substitutional N on an O site near the amorphous HfO2/amorphous InGaZn4O7 interface, within a-HfO2, 1.7 Å beyond interface 2, first shell of 3 Hf
functional: HISS
remark: one site in one model; includes a wider rearrangement of the stack; the same calculation in HSE06 missed its lab check
spacing of the (q/q−1) and (q+1/q) charge transition levels, U_eff = ε(q/q−1) − ε(q+1/q), at q = 0: -0.57 eV

zinc-blende InP (F-43m), N on P's site next to a vacancy of P, charge -1, atom: P with 4 In at 2.54 to 2.63 Å, 4.1 Å from the defect
functional: r2SCAN meta-GGA
P Bader charge q (ground state): -0.84 e
change in P Bader charge relative to the perfect crystal: -0.02 e

InF3 (01-12), ligand transfer F* + Ga(NMe2)3 → NMe2* + GaF(NMe2)2, which hands NMe2 to a top In atom (originally bonded to 6 F), simulation cell with a 1.17 nm² cross-section parallel to the surface
functional: rev-vdW-DF2//r2SCAN+rVV10
remark: not checked against measurements; a structure isn't fully relaxed; its electronic state is in doubt; the product has a lower form
energy of the separated products relative to the separated reactants: 0.78 eV
energy change on desorption of the gaseous product: 2.79 eV

amorphous Ga-Zn oxide (Ga:Zn = 1:2), O atom (neighbours Ga at 1.87 Å (which has 4 O), Zn at 1.90 Å (4 O), Zn at 2.03 Å (4 O); 3.64 Å from the defect) at an O vacancy (charge 0; the missing O was bonded to 1 Ga and 2 Zn; nearest metals Zn at 1.3 Å, Ga at 1.6 Å, Zn at 2.2 Å, Zn at 3.4 Å and Ga at 3.4 Å)
functional: HSE06 on r2SCAN geometries
remark: such values missed their lab check; a learned potential made the glass
C_Q(¹⁷O): 4.62 MHz
electric field gradient asymmetry parameter: 0.50

α-cristobalite SiO2(101) surface with 4.9 single silanol groups per nm², band of the antisymmetric Si-O stretch of O bonded to two Si (one mode per cell) at the reacting site before the step O-SiMe3* + SiH2Cl2 → O-SiH2Cl* + SiMe3Cl (earlier: SiMe3(NMe2) binds at O-H and loses NMe2 as HNMe2), cell covering 1.6 square nanometres
functional: r2SCAN+rVV10
remark: such values missed their lab check in r2SCAN+rVV10
harmonic frequency: 1084 cm⁻¹
harmonic frequency with H replaced by D: 1084 cm⁻¹

RuSi (Pm-3m, No. 221), one-dimensional strain normal to (100), laterally clamped
functional: r2SCAN meta-GGA
remark: run without spin, though a magnetic state lies lower at the highest stress; past the first instability in r2SCAN
strain energy at 30% tensile strain: 824.5 meV per atom
strain energy at 33% tensile strain: 933.2 meV per atom
strain energy at 36% tensile strain: 1043.7 meV per atom
strain energy at 39% tensile strain: 1155.5 meV per atom
strain energy at 42% tensile strain: 1267.8 meV per atom
strain energy at 45% tensile strain: 1380.0 meV per atom

AuAl2 (Fm-3m), Sn migration by the vacancy mechanism, on Al's site, paired with a vacancy of Al, rich limits set by the pure elements or spontaneous vacancies, ignoring other compounds
functional: r2SCAN meta-GGA
remark: this method missed its lab check; diffusion in real samples may be far faster
Au-rich activation energy for diffusion via equilibrium vacancies: 1.97 eV
Al-rich activation energy for diffusion via equilibrium vacancies: 2.70 eV

InAlP2 (P-4m2, No. 115), Ta_i
functional: r2SCAN with HSE06 band edges
remark: a lower state may be missing
zero-phonon line energy E_ZPL for capture of an electron by the defect with charge +2: 1.15 eV
structural relaxation energy after a defect of charge +2 captures an electron: 0.14 eV
mean phonon energy Eph for capture of an electron by the +2 charge state: 37 meV
lower bound on the Huang–Rhys factor S for electron capture in charge state +2: 3.8
classical ΔEb for nonradiative electron capture at charge +2: 1.86 eV
emission linewidth at room temperature for electron capture by the +2 charge state: 0.21 eV